ordered Mg<sub>0.5</sub>Zn<sub>0.5</sub>O in Cm, no. 8 | GGA-PBE | harmonic mean of the directional hole effective masses: 0.851 m0
Sn<sub>2</sub>Rb<sub>2</sub>O<sub>3</sub> in R-3m, no. 166 | GGA-PBE (remark: doubtful: the differences between the cells may be largely numerical noise or rounding) | harmonic mean of the directional hole effective masses: 0.252 m0
ZrTiO4 in I-4m2 | WC | harmonic mean of the directional hole effective masses: 2.652 m0
ordered Hf<sub>0.75</sub>Zr<sub>0.25</sub>O<sub>2</sub> in I-42m, no. 121 | vdW-DF-cx (remark: doubtful) | harmonic mean of the directional hole effective masses: 1.273 m0